First-principles data

Cd6Se4TeS (C222) / Stillinger-Weber (force field) / average volume per atom: 28 Å³ per atom